{"formula": "cubic Cs2HgSbBr6", "sg": "Fm-3m, No. 225", "xc": "r2SCAN+rVV10", "bulk modulus B [GPa]": 25}
{"formula": "tetragonal TlAlTe2", "sg": "I4/mcm, No. 140", "xc": "r2SCAN+rVV10", "atomic volume [Å3/atom]": 31.0}
{"formula": "tetragonal CuCd2GaTe4", "sg": "I-42m, No. 121", "xc": "HSE06 with independent particles", "HSE06 high-frequency dielectric constant in the independent-particle approximation": 7.79, "α at 248 nm based on the HSE06 electronic structure [per μm]": 94.31}
{"formula": "NaBC4N4", "sg": "Fd-3m", "case": "gap: G0W0", "xc": "the Bethe-Salpeter equation (on r2SCAN's bands)", "BSE binding energy of the lowest singlet exciton [eV]": 4.634, "energy of the first bright exciton relative to the lowest singlet exciton [meV]": 607, "E(first non-dark singlet) − E(S1) [meV]": 607, "total oscillator strength f_tot of the first bright exciton [per nm³]": 0.26, "lowest bright exciton oscillator strength for optimally polarised light [per nm³]": 0.3, "exciton singlet–triplet splitting [meV]": 1468.7}
{"formula": "trigonal Bi4Ga2S9", "sg": "P-3c1, No. 165", "xc": "phonons at Γ and the response to a field (r2SCAN+rVV10)", "static relative permittivity supplied to AMSET": 40.1, "effective polar phonon energy [meV]": 33}
{"formula": "Na2ZnBr4", "sg": "Pnma", "xc": "HSE06 hybrid DFT", "calculated band gap [eV]": 5.06}
{"formula": "cubic In3AlAs4", "sg": "P-43m, No. 215", "case": "(310)-oriented surface", "xc": "r2SCAN+rVV10", "remark": "perhaps lowered by a distortion", "surface energy σ [J/m²]": 0.95}
{"formula": "LaMn4Al8", "sg": "I4/mmm", "case": "(100) surface", "xc": "r2SCAN meta-GGA", "surface energy σ [J/m²]": 1.41}
{"formula": "tetragonal MgIn2GeN4", "sg": "I-42m, No. 121", "xc": "r2SCAN+rVV10", "D_calc [g cm⁻³]": 5.87, "E_compound − E_competing phases [meV per atom]": 39, "cohesive energy [eV atom⁻¹]": 4.21}
{"formula": "triclinic Sm3AuO6", "sg": "P-1, No. 2", "xc": "HSE06 hybrid DFT", "remark": "4f levels left out", "calculated direct gap Eg^dir [eV]": 3.58}
{"formula": "cubic Sc2InAl", "sg": "Fm-3m, No. 225", "xc": "r2SCAN, from the Fermi surface", "average plasma frequency ωp [eV]": 3.24}
{"formula": "trigonal Zr3Te4S2", "sg": "P3m1, No. 156", "xc": "rev-vdW-DF2", "magnetization M [μB per atom]": 0.00}
{"formula": "monoclinic La4MgMo2O12", "sg": "C2/m, No. 12", "xc": "r2SCAN+U", "G-modulus [GPa]": 46, "Young's modulus E [GPa]": 124}
{"formula": "TaMo2Be2", "sg": "P4/mbm", "xc": "r2SCAN meta-GGA", "D_calc [g cm⁻³]": 10.07, "E_compound − E_competing phases [meV per atom]": 6, "cohesive energy [eV atom⁻¹]": 5.64, "density of states at the Fermi level [per eV per atom]": 0.32}
{"formula": "rhombohedral Sc4GeTe3", "sg": "R-3m, No. 166", "xc": "r2SCAN+rVV10", "bulk modulus B [GPa]": 71}
{"formula": "orthorhombic TiSnO4", "sg": "Cmm2, No. 35", "xc": "r2SCAN+rVV10", "atomic volume [Å3/atom]": 11.2}